crystal  space group  system  functional  computed smallest direct gap [eV]  expt.
HfPtS₄  P2/m  -2.4% (100) biaxial strain  rev-vdW-DF2  0.812  -
YInAlN₃  I4mm  under an applied pressure of 7.5 GPa  PBE0@PBE  2.877  -
ordered Ga₀.₆₂₅Al₀.₃₇₅Se  P3m1  +2% (0001) biaxial strain  HSE06@PBE  1.472  -
GaAl₂P₃  Cc  +3.6% biaxial strain parallel to (010), zero out-of-plane strain  DFT-PBE  1.775  -
Nb₂O₅  P2₁/m  +1.2% strain applied along the [100] axis  HSE06@PBE  4.771  unstrained Nb2O5 (orthorhombic, Pbam): band gap 3.5 eV
Li2CaSiO4  P3121  +2.4% uniaxial strain along [0001], other dimensions held  HSE06@PBE  6.770  -
γ-GeTe  Pnma  -  DFT (LDA)  0.382  -
GeSi₂N₄  Cc  -2.4% strain applied along the [010] axis  PBE+D3(BJ)  3.503  -
MgZn₅Te₆  R3  -  DFT-HSE06  2.304  -
B1 CsI  -  -  HSE06@PBE  4.944  CsI (B2 (CsCl-type), Pm-3m): band gap 6.3 eV
monoclinic WO₃  P2₁/c  +2% strain along [100], no Poisson relaxation  DFT-PBE  1.404  unstrained WO3 (P21/c): smallest direct gap 3.5 eV (direct optical gap, photoelectrochemical)
Mg4SiGe  R-3m  +0.8% biaxial strain in the (0001) plane  GLLB-SC  1.228  -